CuAl [C2/m], F in an interstitial position (F_{i}), one Cu displaced off-site, unit-cell angle β = 125° by r2SCAN (remark: not checked against measurements; a lower pair with a displaced host atom isn't counted) → defect formation energy relative to the lowest-energy F site at the Cu-rich limit where a native defect becomes spontaneous 0.05 eV, defect formation energy relative to the lowest-energy F site at the Al-rich limit where a native defect becomes spontaneous 0.51 eV, relative formation energy of F (most stable site = 0) at chemical potentials midway between the two limits 0.28 eV